First-principles data

formula & symmetry & system & functional & remark & magnetization M [Bohr magnetons per atom] \\
\hline
orthorhombic Ca2Mn4PbGe3 & Amm2, #38 & on the lattice of Ba2Mn4PbGe3 & PBEsol & - & 0.92 \\
MnPd8 & I4/mmm & - & LDA & - & 0.53 \\
Fe2Pd3Cu & P4/mmm & - & WC & - & 1.13 \\
tetragonal RuTiAl & I4mm, #107 & - & PBEsol+SOC & - & 0.25 \\
Mn2AlB2 MAB phase & - & +1% biaxial strain in the (001) plane & LDA & - & 0.14 \\
cubic FeRhCoSi & F-43m, #216 & -2% uniaxial strain along [001] & r²SCAN & - & 1.39 \\
tetragonal TaFePtPd & I-4m2, #119 & -1% biaxial strain in the (001) plane & MS1 & - & 0.51 \\
tetragonal PdCo8 & I4/mmm, #139 & +3% biaxial strain in the (001) plane & HSE06 & doubtful: it relaxed to a cell whose proportions differ from the given one's by over 8% & 1.85 \\